Simulation summary

revPBE+D3(BJ) gives Cs2InBiCl6 [P4/mmm, no. 123] (remark: doubtful: it includes the strain energy of another functional's geometry) a formation energy per atom of -1.5 eV/atom. PET-OMAD-S (machine-learned potential) gives Hg2HfSe4 [I-4, no. 82] a formation energy per atom of -0.5 eV/atom. PBEsol predicts that TiWCB [R3m, no. 160] has a formation energy per atom of -0.5 eV/atom. r2SCAN+D3(BJ) predicts that MgCdGe2O6 [R3] (remark: doubtful: it includes the strain energy of another functional's geometry) has a formation energy per atom of -2.0 eV/atom. PBEsol gives Sr2RuSnO6 [Fm-3m, no. 225] (remark: doubtful: it includes the strain energy of another functional's geometry) a formation energy per atom of -2.0 eV/atom. PBEsol gives ordered Mg0.75Zn0.25S [R-3m, no. 166] a formation energy per atom of -1.2 eV/atom. PBEsol predicts that CoNi3Si4 [R3, no. 146] has a formation energy per atom of -0.5 eV/atom. PBE+U predicts that Na2Ti7Cr2O19 [C2/m, no. 12] has a formation energy per atom of -3.0 eV/atom. r2SCAN predicts that ZnIn2O4 (zinc indate) [I4/mmm, no. 139] (remark: doubtful: it includes the strain energy of another functional's geometry) has a formation energy per atom of -1.3 eV/atom. SevenNet-l3i5 (machine-learned potential) predicts that GeTiO4 [Cmmm, no. 65] has a formation energy per atom of -2.3 eV/atom. MACE-MPA-0 (machine-learned potential) predicts that W6Cr7 [R-3m] has a formation energy per atom of 0.1 eV/atom. PBE gives Y2BiSbO7 [Imma] a formation energy per atom of -2.3 eV/atom. MACE-MPA-0 (machine-learned potential) predicts that Li2Hf2O5 [P4/mmm] has a formation energy per atom of -2.9 eV/atom. WC predicts that ReMoO5 [Cc] (remark: doubtful: it includes the strain energy of another functional's geometry) has a formation energy per atom of -1.8 eV/atom. PET-OMAD-S+D3(BJ) (machine-learned potential) gives SiC7 [P-43m, no. 215] a formation energy per atom of 0.4 eV/atom. PBE predicts that BaNi2Bi2O [P4/mmm, no. 123] (remark: doubtful) has a formation energy per atom of -0.4 eV/atom. rev-vdW-DF2 gives TaMoS2Te2 [P3m1] a formation energy per atom of -0.6 eV/atom. PBE+U predicts that Rb2Mn8O17 [C2/m, no. 12] has a formation energy per atom of -1.8 eV/atom. RPBE gives GaAlPSb [R3m] (remark: doubtful: it includes the strain energy of another functional's geometry) a formation energy per atom of -0.3 eV/atom. PET-OMat-S (machine-learned potential) predicts that ordered Ba2Mg0.5Zn0.5As2 [I222, no. 23] has a formation energy per atom of -1.0 eV/atom. PBE+U gives K2AgMnF6 [Fm-3m, no. 225] a formation energy per atom of -2.6 eV/atom. SevenNet-l3i5 (machine-learned potential) predicts that TaWMoAl [F-43m] has a formation energy per atom of -0.1 eV/atom. r2SCAN gives Ba2CaTi3O9 [P-3m1] a formation energy per atom of -3.4 eV/atom. PET-OMat-S (machine-learned potential) predicts that a nanosheet of TaMoTe4 has a formation energy per atom of -0.3 eV/atom.